Simulation summary

Ba<sub>3</sub>SrI<sub>8</sub> (I4/mmm, no. 139) / derived from diffusion Monte Carlo on cohesion (with LDA's fixed nodes) and from the RPA on formation and cohesion (on r2SCAN's orbitals) / cohesive energy missed by the RPA: 0.18 eV atom⁻¹
Th2Zn17-type Sm<sub>2</sub>Fe<sub>15</sub>Al<sub>2</sub> / r2SCAN / α<sub>V</sub>/3 at 300 K (r2SCAN, full QHA): 12.2 ×10⁻⁶ K⁻¹ / absolute ratio of negative- to positive-Grüneisen mode contributions to thermal expansion at 300 K, calculated with r²SCAN: 0.00 %
Sc<sub>3</sub>RhAl<sub>3</sub>Si<sub>2</sub> (P-62m, no. 189), (10-10) slab / r2SCAN / surface energy σ: 1.55 J/m^2
Zr<sub>2</sub>Fe<sub>3</sub>Ga (P6<sub>3</sub>/mmc, no. 194) / r2SCAN / G: 76 GPa / modulus of elasticity: 191 GPa